| compound | symmetry | system | method | remark | result |
|---|---|---|---|---|---|
| Pt3Cd3Sn2 | Pmm2 | - | DFT-PBEsol | - | density of states within about 0.2 eV of the Fermi energy 0.376 states/eV per atom |
| FeMnGe | P6₃/mmc, No. 194 | - | DFT-PBEsol | - | density of states within about 0.2 eV of the Fermi energy 0.793 states/eV per atom; spin polarization near the Fermi level -26.19 %; highest spin magnetic moment among all atomic sites 2.330 μ_B |
| PtRu₅ | P-3m1, No. 164 | - | DFT-r2SCAN | - | density of states within about 0.2 eV of the Fermi energy 0.984 states/eV per atom |
| bcc columbium | - | - | DFT (LDA) | - | density of states within about 0.2 eV of the Fermi energy 1.451 states/eV per atom; average Fermi velocity 5.831 10⁵ m/s |
| Sn | Pm-3m | - | WC | doubtful | density of states within about 0.2 eV of the Fermi energy 0.597 states/eV per atom |
| Pd₃Co₃GeSi₂ | P-6, No. 174 | - | DFT-PBEsol | - | density of states within about 0.2 eV of the Fermi energy 0.911 states/eV per atom; spin polarization near the Fermi level -45.20 %; highest spin magnetic moment among all atomic sites 0.535 μ_B |
| Co3Mn2S2 | R-3m | - | DFT (LDA) | - | density of states within about 0.2 eV of the Fermi energy 0.811 states/eV per atom; spin polarization near the Fermi level 58.17 %; highest spin magnetic moment among all atomic sites 3.369 μ_B |
| Fe3Co2Ni | P-3m1 | - | optB86b-vdW | - | density of states within about 0.2 eV of the Fermi energy 1.229 states/eV per atom; spin polarization near the Fermi level -77.43 %; highest spin magnetic moment among all atomic sites 2.653 μ_B |
| Fe₂CoNi | P4/mmm, No. 123 | - | DFT-PBE | - | density of states within about 0.2 eV of the Fermi energy 1.163 states/eV per atom; average Fermi velocity 2.421 10⁵ m/s; spin polarization near the Fermi level -75.28 %; highest spin magnetic moment among all atomic sites 2.713 μ_B |
| AuSbTe₂ | R3m, No. 160 | (11-20) biaxial strain, ε = -1.5% | DFT-PBE | - | density of states within about 0.2 eV of the Fermi energy 0.595 states/eV per atom; average in-plane stress (tensile positive) -1.129 GPa |
| WP | I41md | - | DFT-r2SCAN | - | density of states within about 0.2 eV of the Fermi energy 0.504 states/eV per atom; average Fermi velocity 4.902 10⁵ m/s |
| FeSi-type PtGa | - | same cell size and shape as PtAl | DFT-r2SCAN | - | density of states within about 0.2 eV of the Fermi energy 0.205 states/eV per atom |
| TiMoN2 | P3m1 | - | DFT-PBEsol | - | density of states within about 0.2 eV of the Fermi energy 0.435 states/eV per atom; average Fermi velocity 2.505 10⁵ m/s |
| antiperovskite Sc₃InN | Pm-3m, No. 221 | - | DFT-PBE | - | density of states within about 0.2 eV of the Fermi energy 0.471 states/eV per atom |
| TiNbCu2 | Pmm2 | - | DFT-PBE | - | density of states within about 0.2 eV of the Fermi energy 0.736 states/eV per atom; average Fermi velocity 3.745 10⁵ m/s |
| Pt₆ZnSn | P4/mmm, No. 123 | - | DFT-PBEsol | - | density of states within about 0.2 eV of the Fermi energy 0.736 states/eV per atom |